Compound, Symmetry, Theory, Result
KPtAtO6, P312, r²SCAN, n(O 2p) per atom summed over filled states 4.8; VBM-referenced center of mass of the occupied O 2p partial DOS -2.83 eV
francium copper plutonium telluride (FrCuPuTe3), Cmcm, r²SCAN+rVV10, VBM-referenced center of mass of the occupied Te 5s partial DOS -10.53 eV; n(Te 5p) per atom summed over filled states 4.5; VBM-referenced center of mass of the occupied Te 5p partial DOS -2.01 eV
BaMgCuGa intermetallic, R3m, r²SCAN, magnetic moment per atom 0.04 μ_B/atom
Y3Zr7Ir4, C2/m, r²SCAN, Fermi-level density of states 0.85 per eV per atom
C10H8Br2CdN2, C2/c, r²SCAN+rVV10, mean net atomic charge of N from Bader analysis -1.33 e; mean net atomic charge of H from Bader analysis 0.09 e; mean net atomic charge of Cd from Bader analysis 1.15 e; mean net atomic charge of C from Bader analysis 0.20 e; mean net atomic charge of Br from Bader analysis -0.63 e
barium europium tantalum oxide (Ba2EuTaO6), R-3, r²SCAN, shortest Ta–O bond length 2.00 angstrom; shortest Eu–O bond length 2.29 angstrom; shortest Ba–O bond length 2.77 angstrom
titanium niobium oxide (TiNbO4), P21/c, r²SCAN+U, shortest Nb–O bond length 1.97 angstrom; shortest Ti–O bond length 2.00 angstrom
strontium tin oxide (SrSnO3), R-3c, r²SCAN, hole effective mass in the ab plane 1.8 m0; c-axis hole effective mass 1.9 m0
LaNiRh intermetallic, Imma, r²SCAN, (ρλ)_max (worst transport axis) 19.3 ×10⁻¹⁶ Ω m²
Sr2YNi2GaO7, Ima2, r²SCAN+U, electron effective mass along the a axis 1.1 m0; effective electron mass in the c direction 1.1 m0; electron m* (∥ b) 1.1 m0
cesium ruthenium chloride (Cs3RuCl7), P4/mbm, r²SCAN+rVV10, shortest Ru–Cl bond length 2.33 angstrom; shortest Cs–Cl bond length 3.42 angstrom
Sr2Zn2Si, C2/m, r²SCAN, mean net atomic charge of Sr from Bader analysis 1.33 e; mean net atomic charge of Zn from Bader analysis -0.68 e; mean net atomic charge of Si from Bader analysis -1.29 e
TbMoO4Br, P-1, r²SCAN, shortest Mo–O bond length 1.74 angstrom; shortest Tb–O bond length 2.28 angstrom; shortest Tb–Br bond length 2.89 angstrom
barium thorium plutonium sulfide (Ba2ThPuS6), P21/c, r²SCAN+rVV10, heat of formation -2.24 eV atom⁻¹
C13H11CoNO6, P-1, r²SCAN+rVV10, heat of formation -0.44 eV atom⁻¹
lanthanum copper zinc arsenide (La3Cu2Zn2As4), P-3m1, r²SCAN, Zn quadrupolar coupling constant C_Q (absolute value) 2.22 MHz; maximum zinc nuclear quadrupole resonance (NQR) frequency 0.665 MHz